{"formula": "monoclinic ZrO2", "sg": "P21/c", "case": "Cl on O's site next to N on O's site, charge -1, spin 1/2, on the O site with 4 Zr at a mean 2.21 Å and the O site with 3 Zr at a mean 2.09 Å, about C1 symmetry, nucleus: Zr with 7 O at 2.04 to 2.31 Å, 3.27 Å from the atom with the most spin", "xc": "hybrid DFT (HSE06)", "remark": "hardly checked against measurements for such a metal; much of the isotropic part may be the PAW potential's error; the isotropic part is numerically unsure by about 3 MHz; the orbital term is left out, and may be large; the isotropic part lacks core polarization", "smallest-magnitude principal value of the ⁹¹Zr hyperfine tensor [MHz]": 3.01, "⁹¹Zr principal hyperfine coupling constant of intermediate magnitude [MHz]": 4.59, "⁹¹Zr principal hyperfine coupling constant of largest magnitude [MHz]": 5.56}